Simulation summary

DFT (PBEsol) predicts that a Co-on-Ru substitution in TiNbRu<sub>2</sub> (space group P4/mmm, No. 123) (substitution level 1/16) has a lattice constant a of 4.369 Å, a lattice constant c of 3.093 Å, a mean distance from the doped site to its 8 nearest neighbours of 2.639 Å and a change in volume per atom of -0.460 %.

DFT (LDA) gives a Ga-on-Ge substitution in rutile germanium(IV) oxide (space group P4<sub>2</sub>/mnm, No. 136) (substitution level 1/8) a lattice constant a of 4.402 Å, a lattice constant c of 2.877 Å, a mean distance from the doped site to its 6 nearest neighbours of 1.935 Å and a change in volume per atom of 1.199 %.

PBE+D3(BJ) predicts that InGaSeTe (space group R3m, No. 160) (with +1% equibiaxial strain parallel to (0001) in the ordered crystal's frame) has a lattice constant a of 4.089 Å and a lattice constant c of 24.70 Å.

DFT (r2SCAN) predicts that a Zr-on-Hf substitution (site 1 of 6) in Hf<sub>6</sub>CN<sub>3</sub> (space group Pm, No. 6) (x_Zr = 16.7%) has a lattice constant a of 5.592 Å, a lattice constant b of 3.229 Å, a lattice constant c of 8.034 Å and a change in volume per atom of 0.933 %.

DFT (PBEsol) gives PbRuO<sub>4</sub> (space group P-42<sub>1</sub>m, No. 113) a lattice constant a of 4.727 Å, a lattice constant c of 6.646 Å, a density of 8.324 g/cm³, a mean distance to the nearest neighbour of 1.968 Å and a shortest distance between two atoms of 1.928 Å.

DFT (PBEsol) gives P substituting for C (site 1 of 3) in Ti4NbAl2C3 (space group R3m) (1 in 12) a lattice constant a of 3.083 Å, a lattice constant c of 48.58 Å, a mean distance from the doped site to its 6 nearest neighbours of 2.286 Å and a change in volume per atom of 2.126 %.

In experiments on NaS (P-62m), a = 7.629, c = 5.394 Å (α, Na2O2 type, X-ray diffraction) and the density is 2.01 g/cm³ (α, Na2O2 type). DFT (PBEsol) gives alpha-disodium disulfide (space group P-62m, No. 189) a lattice constant a of 7.610 Å, a lattice constant c of 5.275 Å, a density of 2.073 g/cm³, a mean distance to the nearest neighbour of 2.507 Å and a shortest distance between two atoms of 2.132 Å.

DFT (PBEsol) gives ScAlN<sub>2</sub> (space group I4<sub>1</sub>/amd, No. 141) a lattice constant a of 4.355 Å, a lattice constant c of 8.352 Å, a density of 4.191 g/cm³, a mean distance to the nearest neighbour of 2.037 Å and a shortest distance between two atoms of 1.990 Å.

DFT (LDA) gives a Pb-on-In substitution (next to 3 As and 1 P) in In<sub>2</sub>Al<sub>2</sub>PAs<sub>3</sub> (space group Pm, No. 6) (x_Pb = 25%) a lattice constant a of 5.809 Å, a lattice constant b of 4.080 Å, a lattice constant c of 8.310 Å, a mean distance from the doped site to its 4 nearest neighbours of 2.745 Å and a change in volume per atom of 2.554 %.

r²SCAN+D3(BJ) gives Bi substituting for Se in WMo3S6Se2 (space group Pmm2) (1 in 4) a lattice constant a of 3.199 Å, a lattice constant b of 12.88 Å, a lattice constant c of 5.548 Å, a mean distance from the doped site to its 3 nearest neighbours of 2.861 Å and a change in volume per atom of 2.700 %.

r²SCAN+rVV10 predicts that PbZnS<sub>2</sub> (space group R3m, No. 160) has a lattice constant a of 3.871 Å and a lattice constant c of 21.92 Å.

DFT (r2SCAN) gives PtNiAl<sub>2</sub> (space group I4/mmm, No. 139) a lattice constant a of 4.142 Å, a lattice constant c of 12.33 Å, a density of 9.661 g/cm³, a mean distance to the nearest neighbour of 2.524 Å and a shortest distance between two atoms of 2.512 Å.

DFT (r2SCAN) predicts that Ag substituting for In in Ti2InC (space group P63/mmc) (25% Ag) has a lattice constant a of 3.114 Å, a lattice constant c of 14.12 Å, a mean distance from the doped site to its 12 nearest neighbours of 3.033 Å and a change in volume per atom of -1.497 %.

DFT (PBEsol) predicts that Zn substituting for Cu (site 1 of 2) in Cu3AsSe4 (space group I-42m) (1 in 12) has a lattice constant a of 5.563 Å, a lattice constant c of 11.02 Å, a mean distance from the doped site to its 4 nearest neighbours of 2.441 Å and a change in volume per atom of 1.146 %.

DFT (PBEsol) gives a Mo-on-Re substitution in W<sub>6</sub>Re (space group P-1, No. 2) (substitution level 1/4) a lattice constant a of 2.730 Å, a lattice constant b of 4.446 Å, a lattice constant c of 9.293 Å, a mean distance from the doped site to its 8 nearest neighbours of 2.718 Å and a change in volume per atom of 0.193 %.

DFT (PBEsol) gives Hf3C2N (space group C2/m) a lattice constant a of 14.07 Å, a lattice constant b of 3.232 Å, a lattice constant c of 6.469 Å, a density of 13.30 g/cm³, a mean distance to the nearest neighbour of 2.274 Å and a β of the conventional cell of 103.3 °.